Simulation summary

PET-OMat-S (machine-learned potential) gives a substitutional P impurity at the Te site in Nb3Te2 (space group I4/mmm) (1 out of 10) (remark: doubtful: it includes the strain energy of another functional's geometry) an energy of substitution of -0.31 eV.
GGA-PBEsol predicts that a substitutional Sn impurity at the Pt site (site 3 of 4) in NbPt3 (space group P21/m) (1 out of 24) has an a-axis length of 4.896 Å, a length of lattice vector b of 5.528 Å, a c lattice constant of 9.369 Å, a mean distance between the dopant and its 12 nearest neighbours of 2.845 Å and a change in average atomic volume of 1.182 %.
r2SCAN meta-GGA gives CaPd4P2 (space group P42/mnm) a density of states within about 0.4 eV of the Fermi energy of 0.496 states/eV per atom.
GGA-PBEsol gives a neutral missing Nb atom (4-fold site) in ZnTiNb2O8 (space group P2) (24-atom supercell, referenced to the pure elements) a ΔEf of 16.53 eV.
GGA-PBEsol predicts that a (110)-oriented surface of V3W6Cr2 (space group C2/m) (12.7-Å-thick slab) has a work function of 4.66 eV.
DFT-LDA predicts that the (11-20) surface of α-Ga2O3 (space group R-3c) (5.0 Å film) has a conduction band minimum below the vacuum level of 5.71 eV. In the lab, Ga2O3 (β) shows an electron affinity of 4 eV (bulk).
r2SCAN meta-GGA predicts that a (001)-oriented surface of AuZn (space group P213) (7.5-Å-thick slab) has a work function of 4.70 eV.
r²SCAN+SOC gives BaAu2O2 (space group I41/amd) a calculated largest gap near EF of 1.516 eV and a calculated energy of the lowest unoccupied state relative to the highest occupied state of 1.516 eV.
HSE06 hybrid DFT predicts that Sr2La2CoTe2O12 (space group R-3) has an elastic stiffness coefficient c44 of 51.28 GPa, a Poisson's ratio (Voigt–Reuss–Hill average) of 0.285, a polycrystalline longitudinal sound velocity of 5.364 km/s, a polycrystalline transverse sound velocity of 2.943 km/s and a θD from the mean sound velocity of 414.1 K.
HSE06 hybrid DFT predicts that a (010)-oriented surface of CaLa2HfO6 (space group P21/c) (6.0-Å-thick slab) has a calculated minimum direct band gap of 4.456 eV.
r²SCAN+D3(BJ)+SOC predicts that Ir3Rh5 (space group Pmm2) has a density of states within about 0.4 eV of the Fermi energy of 1.129 states/eV per atom.
DD-r²SCANH predicts that alpha-PbBiVO5 has a calculated largest gap near EF of 4.705 eV and a calculated energy of the lowest unoccupied state relative to the highest occupied state of 4.705 eV.
HSE06+D3(BJ) gives a neutral B-on-Be antisite (site 1 of 2) in Be2H4BNO3F2 (space group R3) (52-atom cell, from the pure elements) (remark: doubtful: it includes the strain energy of another functional's geometry) a ΔEf of 5.60 eV.
rev-vdW-DF2 gives the (110) surface of ZrTaRu (space group I4mm) (11.3 Å film) (remark: doubtful: it includes the strain energy of another functional's geometry) a surface energy γ of 2.43 J m-2.
r2SCAN meta-GGA gives a (010)-oriented surface of OsBiSe (space group P21/c) (12.8-Å-thick slab) a mean distance to the closest neighbouring atom of 2.516 Å, a vertical distance between the film's topmost and bottommost nuclei of 11.66 Å and a separation of the closest pair of atoms of 2.351 Å.
HSE06 hybrid DFT gives a substitutional Fe impurity at the Mg site in MgTi2O4 (space group I41/amd) (1 out of 4) a M_tot per cell of 3.999 μ_B and a max. atomic spin moment ms of 3.515 μ_B.
HSE06 hybrid DFT gives a (100)-oriented surface of LaRhGa (space group P4/nmm) (4.3-Å-thick slab) a calculated band gap of 0.00 eV.
HISS predicts that a neutral missing C atom (site 1 of 4) in HfTi5C3 (space group C2/m) (simulation box of 36 atoms) has a density of states within about 0.4 eV of the Fermi energy of 0.422 states/eV per atom.
DD-r²SCANH predicts that cubic perovskite strontium metasilicate has a calculated largest gap near EF of 6.298 eV and a calculated energy of the lowest unoccupied state relative to the highest occupied state of 6.298 eV.
r2SCAN meta-GGA gives the (100) surface of AgTaO3 (space group P4/mbm) (11.0 Å film) a surface energy γ of 1.04 J m-2.
GGA-PBEsol gives a (11-20)-oriented surface of CrN2 (chromium dinitride) (space group P-6m2) (9.4-Å-thick slab) a net spin moment of 0.19 μB/atom.
PBEsol+D3(BJ) predicts that Ba3Cu6Si2Ge (space group C2/m) (remark: doubtful: it includes the strain energy of another functional's geometry) has a ΔHf of -0.24 eV/atom.
optB86b-vdW gives a neutral H interstitial defect in Au14ZnIn (space group P4/mmm) (simulation box of 32 atoms) a density of states within about 0.4 eV of the Fermi energy of 0.308 states/eV per atom.
HSE06 hybrid DFT predicts that the (100) surface of NbPt (space group Pmma) (11.5 Å film) has a density of states within about 0.2 eV of the Fermi energy of 0.727 states/eV per atom.
DFT-LDA gives a substitutional Ga impurity at the Co site (site 2 of 2) in MnFe4Co2 (space group Fmm2) (Ga doping level: 25%) a density of states within about 0.4 eV of the Fermi energy of 1.143 states/eV per atom, a spin polarization around the Fermi energy of -1.46 %, a M_tot per cell of 24.52 μ_B and a max. atomic spin moment ms of 2.596 μ_B.
MS1 predicts that a sheet of WMoSSe3 (space group P2/m) (1 layer) has an electron band mass of 0.43 m_0.
GGA-PBEsol predicts that a thin film exposing the (100) face of ScGeTe (thickness ≈ 10 Å, indices referred to the ordered cell) (remark: doubtful) has a density of states within about 0.2 eV of the Fermi energy of 0.510 states/eV per atom.
GGA-PBEsol predicts that Mn2Ge (space group P63/mmc) has a density of states within about 0.2 eV of the Fermi energy of 0.947 states/eV per atom, a spin polarization around the Fermi energy of -20.10 % and a max. atomic spin moment ms of 2.158 μ_B.
r²SCAN+SOC predicts that a (10-10)-oriented surface of PtB (platinum monoboride) (space group P-3m1) (10.6-Å-thick slab) has a work function of 5.43 eV.
HSE06 hybrid DFT gives neutral interstitial Sb in Sr2YRh4Sb3 (space group P-4m2) (simulation box of 30 atoms) a density of states within about 0.4 eV of the Fermi energy of 0.444 states/eV per atom.
rev-vdW-DF2 predicts that a (101)-oriented surface of ordered Ta2Ge0.5Si0.5 (space group P4/mcc) (7.9-Å-thick slab) has a work function of 4.34 eV.
GGA-PBEsol predicts that a substitutional Hf impurity at the Ca site (14-fold site) in SrCa8Mg4 (space group C2/m) (1 out of 16) has a density of states within about 0.4 eV of the Fermi energy of 1.128 states/eV per atom.